At the PBEsol level, a (001) thin film of quicksilver (Hg) (around 8 angstroms thick, outermost mercury swapped out for indium) (remark: doubtful) shows a density of states N(E) averaged over approximately EF ± 0.2 eV of 0.549 states/eV per atom.